According to transition-state theory on r2SCAN+rVV10, the reaction Ru(cymene)(chd·H)* + H2 → Ru(chd·H)(H2)* + cymene (with the co-reactant's H-H bond parted) on amorphous Si3N4 with 4.3 NH2 and 4.3 NH per nm², carrying the product of N-H* + Ru(cymene)(chd) → N-Ru(cymene)(chd·H)* (A = 1.16 nm², P = 10 Pa) (remark: not checked against measurements; a lower path may exist; crowded by its periodic images; its edge-sharing tetrahedra may be unusually reactive; one patch of a glass that a learned potential made; the reference surface relaxed to a lower form; the saddle covers only part of the step; the slab has a lower form; the surface rearranged as it relaxed; with estimated vibrations) has an Ea(from adsorbed state, 250 °C) in the Arrhenius rate law of 0.77 eV, a log10(ν / s⁻¹) of the reaction out of the adsorbed state at 250 °C of 11.5, a log10 of the rate constant from the adsorbed state in s⁻¹ at 250 °C of 4.1, a log10(k_rev/s⁻¹) at 250 °C of 2.5 and a log10 γ (γ = reaction probability per collision) at 250 °C of -9.6. According to optB88-vdW//r2SCAN+rVV10, the reaction ZrCl4 → ZrCl3* + Cl* at a full inhibitor layer of aniline (bound by aniline → C6H6N* + ½ H2; 4.5 per nm²) on bare TiN(100) (1.78 nm² cell) (remark: not checked against measurements; other bonds change too; the inhibitors move aside, over an unknown barrier) has a final-state energy with products adsorbed, relative to reactants at infinite separation of 0.09 eV. At the transition-state theory on HSE06-D3(BJ)//r2SCAN+rVV10 level, bis(N,N'-diisopropylacetamidinato)manganese adsorbed on a-SiO₂ (4.1 OH/nm²) (1.45 nm² surface unit cell) (remark: not checked against measurements; one patch of a glass that a learned potential made; the slab has a lower form) shows an Arrhenius E_des for intact molecular desorption at 250 °C of 1.90 eV, a log10 k_des (k_des in s⁻¹) for desorption of the intact molecule at 150 °C of -1.0, a log10 k_des (k_des in s⁻¹) for desorption of the intact molecule at 250 °C of 3.4, a log10 k_des (k_des in s⁻¹) for desorption of the intact molecule at 350 °C of 6.3 and a log10 k_des (k_des in s⁻¹) for desorption of the intact molecule at 450 °C of 8.4. At the transition-state theory on rev-vdW-DF2//r2SCAN+rVV10 level, the reaction [C2H6N]* + HfI4 → I* + [C2H6N]HfI3 at a full inhibitor layer of bis(dimethylamino)dimethylsilane (bound by SiMe2(NMe2)2 → SiC4H12N* + C2H6N*; 1.3 per nm²) on bare tungsten(110) (A = 1.48 nm², P = 10 Pa) (remark: not checked against measurements; an unconfirmed saddle; with estimated vibrations) shows a common logarithm of the net per-site reaction rate in s⁻¹ at 250 °C, competition from other reactions ignored of -5.3 and a common logarithm of the net per-site reaction rate in s⁻¹ at 350 °C, competition from other reactions ignored of -4.7. According to transition-state theory on rev-vdW-DF2//r2SCAN+rVV10, MoO2Cl2 adsorbed on a full inhibitor layer of pyridine (bound by pyridine → C5H4N* + ½ H2; 5.2 per nm²) on distorted cubic TaN(100), bare (A = 1.54 nm², P = 10 Pa) (remark: not checked against measurements; the adsorbed precursor is ionized, so this holds only at about one per cell; the ideal slab's distortion is peculiar to this cell; the reference layer relaxed to a lower form; with estimated vibrations) has a log10(θ) at adsorption-desorption equilibrium for the intact molecule, 400 °C, reactions ignored of -5.7. At the RPBE//r2SCAN+rVV10 level, the reaction C3H7O* + H2O → iPrOH + OH* at a full inhibitor layer of isopropanol (bound by iPrOH → C3H7O* + ½ H2; 3.8 per nm²) on bare ruthenium(0001) (1.57 nm² surface unit cell) (remark: r2SCAN+rVV10 missed its lab check on layers' densities and losses; a lower path may exist; a structure isn't fully relaxed) shows an apparent activation energy relative to the separated reactants of 0.68 eV. At the r2SCAN+rVV10 level, (cyclopentadienyl)trimethoxohafnium adsorbed on a full inhibitor layer of butanethiol (bound by BuSH + OH* → C4H9S* + H2O; 3.3 per nm²), less one molecule per cell, on amorphous HfO2 with 6.7 OH per nm² (1.19 nm² cell) (remark: not checked against measurements; one patch of a glass that a learned potential made) shows an adsorption energy for molecular (undissociated) adsorption, negative if favourable of -1.56 eV. At the transition-state theory on optB88-vdW//r2SCAN+rVV10 level, bis(ethylcyclopentadienyl)ruthenium adsorbed on a full inhibitor layer of (dimethylamino)trimethylsilane (bound by SiMe3(NMe2) → SiMe3(NMe2)*; 0.9 per nm²) on Al₂O₃ (amorphous, 7.2 surface F per nm²) (A = 1.11 nm², P = 10 Pa) (remark: not checked against measurements; crowded by its periodic images; one patch of a glass that a learned potential made; the slab has a lower form; with estimated vibrations) shows a log10(θ) at adsorption-desorption equilibrium for the intact molecule, 250 °C, reactions ignored of -1.5. At the optB88-vdW//r2SCAN+rVV10 level, the reaction O-H* + Ru(EtCp)2 → O-Ru(EtCp)* + EtCpH (Ru(EtCp)2 = bis(ethylcyclopentadienyl)ruthenium) at a full inhibitor layer of bis(dimethylamino)dimethylsilane (bound by SiMe2(NMe2)2 + H* → SiC4H12N* + C2H7N; 2.0 per nm²), less one molecule per cell, on amorphous MoO₃ with an OH density of 4.1 nm⁻², as a model of native Mo oxide (1.46 nm² surface unit cell) (remark: not checked against measurements; one patch of a glass that a learned potential made) shows a final-state energy with products adsorbed, relative to reactants at infinite separation of -0.82 eV and a ΔE_rxn (separated reactants → separated products) of 0.54 eV. At the transition-state theory on rev-vdW-DF2//r2SCAN+rVV10 level, bis(ethylcyclopentadienyl)ruthenium adsorbed on a full inhibitor layer of 1,2-ethanedithiol (bound by ethanedithiol → C2H5S2* + ½ H2; 6.1 per nm²), less one molecule per cell, on bare copper(111) (1.48 nm² surface unit cell) (remark: not checked against measurements; the reference layer relaxed to a lower form; with estimated vibrations) shows an Arrhenius E_des for intact molecular desorption at 250 °C of 0.64 eV, a log10 k_des (k_des in s⁻¹) for desorption of the intact molecule at 150 °C of 10.6, a log10 k_des (k_des in s⁻¹) for desorption of the intact molecule at 250 °C of 12.1 and a log10 k_des (k_des in s⁻¹) for desorption of the intact molecule at 350 °C of 13.1. At the transition-state theory on rev-vdW-DF2//r2SCAN+rVV10 level, the reaction O-H* + MoCl5 → O-MoCl4* + HCl on Si₀.₅Ge₀.₅(100) whose mixed Si-Ge dimers bear OH on Si and H on Ge, on alternating sides of the row (A = 1.22 nm², P = 10 Pa) (remark: this method missed its lab check on sticking probabilities; one random arrangement of the alloy) shows a common logarithm of the net per-site reaction rate in s⁻¹ at 150 °C, competition from other reactions ignored of 4.2, a common logarithm of the net per-site reaction rate in s⁻¹ at 250 °C, competition from other reactions ignored of 4.1, a common logarithm of the net per-site reaction rate in s⁻¹ at 350 °C, competition from other reactions ignored of 4.1 and a common logarithm of the net per-site reaction rate in s⁻¹ at 450 °C, competition from other reactions ignored of 4.0. At the transition-state theory on optB88-vdW//r2SCAN+rVV10 level, the reaction Ru(acac)2(CO)2 → C12H13O6Ru* + H* (by C-H scission; Ru(acac)2(CO)2 = bis(acetylacetonato)dicarbonylruthenium) on bare Pt(111) (1.67 nm² cell, gas at 10 Pa) (remark: r2SCAN+rVV10 missed its lab check on sticking probabilities; assumes that the H is carried off; its electronic state is in doubt; the adsorbed molecule has a nearly broken bond) shows a common logarithm of the net per-site reaction rate in s⁻¹ at 150 °C, competition from other reactions ignored of 2.7, a common logarithm of the net per-site reaction rate in s⁻¹ at 250 °C, competition from other reactions ignored of 4.0, a common logarithm of the net per-site reaction rate in s⁻¹ at 350 °C, competition from other reactions ignored of 4.0 and a common logarithm of the net per-site reaction rate in s⁻¹ at 450 °C, competition from other reactions ignored of 4.0.